compound  symmetry  theory  result
TlTaF6  Fm-3m  HSE06+BSE  energy of the lowest bright exciton 4.569 eV; refractive index at 589 nm with excitons 1.612
Ca1 H2  #225  PET-OMAD-S (machine-learned potential)  shear modulus (Hill average) 32.98 GPa; Young's modulus (Hill average) 79.88 GPa; energy relative to the Pnma structure 27.81 meV/atom; Poisson's ratio (Hill average) 0.211; longitudinal speed of sound in a polycrystal 7.018 km/s; transverse speed of sound in a polycrystal 4.247 km/s